Computed values

According to HISS, C_O + F near the interface of amorphous HfO2 on amorphous InGaZnO4 (6.1 Å into the amorphous InGaZnO4 from interface 1) (remark: one site in one model; a metastable level in HSE06; includes a wider rearrangement of the stack; the same calculation in HSE06 missed its lab check) has a Fermi level above the amorphous InGaZnO4 VBM at which charge states +4 and +3 have equal formation energy of 1.22 eV. At the HSE06 level, interstitial B near the interface of amorphous SiO2 on amorphous InGaZnO4 (0.6 Å into the amorphous SiO2 from interface 2, bonded to 3 O at charge +3, bonded to 3 O at charge +1) (remark: one site in one model; one charge is only metastable; includes a wider rearrangement of the stack; the defect moves or rebonds away from this site; not converged with the cell's size; an unsure charge correction; this method missed its lab check) shows a Fermi level above the amorphous InGaZnO4 VBM at which charge states +3 and +2 have equal formation energy of 4.85 eV, a CTL (+3/+2) depth below the a-InGaZnO4 CBM of -2.23 eV, a Fermi level above the amorphous SiO2 VBM at which charge states +3 and +2 have equal formation energy of 5.97 eV, a CTL (+3/+2) depth below the a-SiO2 CBM of 1.50 eV, a Fermi level above the amorphous InGaZnO4 VBM at which charge states +3 and +1 have equal formation energy of 3.23 eV and a CTL (+3/+1) depth below the a-InGaZnO4 CBM of -0.61 eV. At the HSE06 level, oxygen-vacancy–nitrogen complex near the interface of an amorphous Al2O3 film on amorphous InGaZnO4 (0.7 Å into the amorphous InGaZnO4 from interface 2) (remark: one site in one model; a metastable level; the glass itself may hold the carrier; the passivant doesn't stay bonded at the defect; includes a wider rearrangement of the stack; an unsure charge correction; this method missed its lab check) shows a Fermi level above the amorphous InGaZnO4 VBM at which charge states +4 and +3 have equal formation energy of 2.55 eV.